First-principles data

Compound, Space group, System, Theory, Remark, Result
amorphous In-Zn-O with In:Zn = 1:3, -, "O atom (bonded to 4 Zn at 1.92 to 2.02 Å), undefected host, quenched structure no. 1", HSE06 on r2SCAN geometries, such values missed their lab check; a learned potential made the glass, ¹⁷O quadrupole coupling C_Q (eQV_zz/h) 2.21 MHz
gaseous Cu(NCMe), -, name: (acetonitrile)copper, ωB97M-V//ωB97X-D3(BJ), not checked against measurements, "EA (adiabatic, anion made up of loosely associated fragments) 1.18 eV"
Al₇GaN₈, "Cm, monoclinic", "Ga-site Zr, ordered alloy", HSE06 hybrid DFT, a lower state may be missing; a charge may not be stable; a further charge may be stable; this method missed its lab check, lowest stable charge state q -1 e
gallium antimonide, "F-43m, cubic", "twin lamella with a thickness of 3d (d = interplanar spacing) on (111), both boundaries taken together", PBEsol on r2SCAN geometries, not checked against measurements, fault energy per unit area 42.1 mJ/m²
Ir_Mo substitutional defect in amorphous Mo₂C, -, average over sites, PBEsol on r2SCAN geometries, not checked against measurements; a learned potential made the glass; some hops differ from the host atom's; sites were chosen for an easy hop of the host's atom, binding energy to a neighboring Mo vacancy (positive = attractive) 0.19 eV; vacancy-hop activation energy relative to Mo self-diffusion (migration barrier difference minus binding energy) -0.15 eV
the aqueous oxidation of the Si-Si bond of SiH2(SiH3)-SiH3 (a cluster model of silicon) by HO2⁻, -, "3 further explicit waters, etchant at 1 mol/L, multistep oxidation", PBE0-D3(BJ)/SMD//B3LYP-D4, this method missed its lab check, "Gibbs free energy of the reactant complex relative to the separated reactants at 25 °C 29.9 kJ mol⁻¹; activation free energy from the separated reactants to the first transition state (Si–O bond formation) at 25 °C 30.7 kJ mol⁻¹; relative Gibbs energy of the intermediate (bond unbroken, 25 °C, separated reactants = 0) 22.3 kJ mol⁻¹; ΔG‡ of TS2 measured from the separated reactants at 25 °C (Si–O formation with Si–Si and O–O scission) 42.9 kJ mol⁻¹; Gibbs energy ΔG of the post-reactive complex relative to the reactants at infinite separation (25 °C) -471.3 kJ mol⁻¹"
SrTiO₃ in the perovskite structure with 1 vacant Ti site and 2 vacant O sites for every 4 formula units, -, "minimum-energy configuration among those sampled, fully optimized, P1 symmetry, a ≤ b ≤ c in pseudocubic notation", r2SCAN+rVV10, "this method missed its lab check; functionals disagree on whether it's polar; the cell is polar, so this may be a frozen ferroelectric's response; omits the quantum motion that keeps real SrTiO3 non-polar", soft-mode frequency along the a axis 159 cm-1; b-axis soft-mode frequency 174 cm-1; frequency of the c-polarised soft phonon 69 cm-1; soft-mode share of the a-axis lattice permittivity 0.11; relative weight of the soft mode in the phonon part of the permittivity (E ∥ b) 0.16; fractional soft-mode contribution to ε_ion along c 0.16
CHCHC adspecies on the Al termination of Al₃Ti(110), -, -, r2SCAN+rVV10//rev-vdW-DF2, the same calculation in rev-vdW-DF2 missed its lab check, formation energy ΔEf with respect to gaseous CH₄ and H₂ 4.10 eV
ZnMe2 adsorbed on bare Cu(111), -, "coverage 1.14 per nm², reacted: split into ZnCH3 (on Cu) and CH3 (on Cu), 1 Zn-C bond opened", vdW-DF2, the same calculation in r2SCAN+rVV10 missed its lab check, "reactive chemisorption energy, gas-phase reference (negative = exothermic) -0.34 eV"
Ge on In's site with added H near the interface of amorphous HfO2 on amorphous In2O3, -, 3.1 Å into the amorphous In2O3 from interface 1, HSE06 hybrid DFT, one site in one model; shallow levels aren't counted, "q(EF = E_VBM), a-In₂O₃ 4 e; equilibrium defect charge in the n-type limit, EF = EC of amorphous In₂O₃ 2 e"
InGaZnO₄ in the amorphous phase, -, "O atom (neighbours Ga at 1.87 Å (which has 5 O), Ga at 1.91 Å (4 O), In at 2.19 Å (5 O), In at 2.38 Å (6 O)), sample 3, generated by quenching, no defect introduced, smeared by 1 eV, energy axis anchored to the peak position measured for ZnO", LAK with a full core hole on r2SCAN geometries, such values missed their lab check; a learned potential made the glass, leading-edge position of the O K-edge XAS at σ_abs = 0.25 Mb 532.46 eV; intensity-weighted mean energy of the O K-edge absorption (528–548 eV) 538.84 eV; 1st peak energy in O K-XANES (of 3 peaks) 534.3 eV; O K-edge XAS peak position (peak 2 of 3) 536.0 eV; O K-edge XAS peak energy E_peak (3rd of 3) 541.1 eV
Si4O5N2 on Si(001), -, "Si dangling bond (backed by three Si, a model of the Pb1 centre) with added O near the interface, 1.1 Å into the Si from interface 2", HSE06 hybrid DFT, one site in one model; the passivant also bonds to other atoms, "net spin magnetic moment in charge state 0 1 μ_B; nearest-neighbor distance of the O atom, to Si, charge state 0 1.63 angstrom; IAO charge of the O atom, charge state 0 -0.88 e; largest local magnetic moment by Hirshfeld analysis, on Si, charge state 0 0.38 μ_B"
amorphous Al2O3 with 7.2 OH per nm², -, "C atom (in C12H33HfN4; bonded to 2 H, N and C; C-N 1.46 Å, C-C 1.53 Å; one of 3 alike) of reacted Hf(NEtMe)4 (turned into C12H33HfN4 (with H from the slab, on O)), coverage 0.45 per nm²", r2SCAN ΔSCF on r2SCAN+rVV10 geometries, "its lab check passed, but had no case like this; one small patch, and a learned potential made the glass; the surface is metastable, as it has a lower form; other products may be lower", "C 1s binding energy (referenced to the vacuum level of the adsorbate-free surface, calibrated to one measured line) 290.79 eV"
"thermal ALD of Rh on Rh(111) from Rh(EtCp)(chd), then O2, then H2", -, "doses: 10 Pa for 2 s then 100 Pa for 10 s then 100 Pa for 10 s, with 5 s purges, chd: 1,3-cyclohexadiene", a mean-field microkinetic model on optB88-vdW//rev-vdW-DF2 (worse than guessing on published processes), "this model missed its lab check; the model has no sink for the precursor's carbon, so any that stays limits growth; no sign that the precursor is stable", "atomic layer deposition window, upper temperature (scanned 50–400 °C) 400 °C"
aqueous oxidation of the Si-Si bond of SiH2-SiH2 in the ring SiH2(SiH2)5 (a cluster model of amorphous silicon) by HO2⁻, -, "+3 explicit H₂O, c(etchant) = 1 mol/L, stepwise oxidation, alternative to the most favorable path found", r2SCAN-D4/SMD//B3LYP-D4, this method missed its lab check, ΔG‡ at 25 °C (maximum rise in G from the reactants or any prior minimum) 30.2 kJ mol⁻¹
gas-phase dissociation Ir(EtCp)(cod) → Ir(EtCp) + cod, -, "cod: 1,5-cyclooctadiene", PBE0-D3(BJ)//ωB97X-D3(BJ), not checked against measurements, BDE(0 K) 5.34 eV
amorphous SiO₂ surface with Si-CH₃ species at an areal density of 4.1 nm⁻², -, "N atom (in a molecule with no bond to the surface; bonded to 2 H and C) of intact adsorbed aniline, surface coverage 0.69 nm⁻²", r2SCAN on r2SCAN+rVV10 geometries, "one small patch, and a learned potential made the glass", "Bader effective charge of nitrogen in the ground state -1.28 e; Bader charge on core-ionised N, counting the hole's positive charge -1.28 e; increase in the adsorbate's Bader electron population with the core hole (an overestimate of the charge transfer) 0.08"
Ga₂O₃ in the amorphous phase, -, "O atom (bonded to 3 Ga; 3.08 Å from the defect) at interstitial H (charge +1; as a hydroxyl; nearest metals Ga at 2.4 Å, Ga at 2.5 Å, Ga at 2.6 Å, Ga at 2.7 Å and Ga at 3.2 Å)", r2SCAN meta-GGA, "not checked against measurements; a learned potential made the glass; without the cell's charged background, about 0.2 eV higher per unit of positive charge; with the core hole its sign may differ", "initial-state O 1s core-level binding energy shift relative to the O average in the defect-free film -0.07 eV; ΔEB(O 1s, initial state) with respect to the same site in the defect-free cell 0.11 eV"
orthorhombic Hf₀.₅Zr₀.₅O₂(100)/amorphous Al₂O₃ stack, -, Hf atom (bonded to 7 O at 2.07 to 2.29 Å; 1.0 Å into the orthorhombic Hf0.5Zr0.5O2 from the interface) in a stack, HSE06 hybrid DFT, one small model of the interface; the alloy is an ordered stand-in, ground-state IAO charge of Hf 1.60 e
*CH₃CHCH₂ → *CH₃CHCH + *H on C54-TiSi₂(111) (Si-terminated), -, -, RPBE//rev-vdW-DF2, "the reactant is unbound in this method, so this means little", activation barrier relative to the adsorbed reactant 0.86 eV
"SiGe:Pb (F-43m, [Pb] = 1.5×10²¹ cm⁻³, 6.25% of the Ge sublattice)", -, "periodically doped ordered alloy, neutral impurities, r2SCAN cell parameters from before doping, excluding SOC", LAK on r2SCAN geometries, not checked against measurements, number of free carriers per dopant atom in the host bands 0.00
gas-phase reaction SiH → Si + H, -, -, PBE0-D3(BJ), -, DH_298 (bond dissociation enthalpy) 291.5 kJ mol⁻¹; entropy of reaction at 298 K and 1 bar 85 J/(mol K)
O vacancy close to the interface of a HfO₂/SiO₂ gate stack on Si₀.₇₅Ge₀.₂₅(001) biaxially strained to match Si, -, "0.3 Å into the Si0.75Ge0.25 from interface 1, the upper (001) face of Si0.75Ge0.25 against SiO2, total charge 0, reaction: Si-Si + NH3 → Si-NH2 + H-Si", r2SCAN meta-GGA, one path at one site in one model; only H's modes are counted; not checked against measurements, "forward-barrier shift from zero-point motion with hydrogen -0.197 eV; ZPE(TS) − ZPE(initial state), D isotope -0.139 eV; ΔZPE‡_rev (H) -0.060 eV; ΔZPE‡_rev (D) -0.043 eV; ΔZPE of reaction for H -0.136 eV; ZPE correction to the reaction energy (D) -0.096 eV"
normal Zn-O bond near the interface of a-HfO₂ on a-InGa₃Zn₂O₈, -, "0.3 Å into the amorphous HfO2 from interface 1, total charge 0, reaction: Zn-O + H2 → Zn-H + H-O", HISS, one path at one site in one model; the bonds that change differ from those named; an end point may not be fully relaxed; may include a change elsewhere in the stack; not checked against measurements, initial-state energy relative to the isolated neutral site and gas-phase H₂ 0.87 eV; relative energy of the transition state (zero: separated neutral site and H₂ gas molecule) 1.00 eV